{"compound": "In31WTe16S32", "space_group": "No. 8", "method": "r2SCAN+rVV10", "mass per unit volume [g/cm3]": 4.60, "energy above the convex hull of competing phases [meV atom⁻¹]": 82, "cohesive energy (E_coh) [eV atom⁻¹]": 3.44}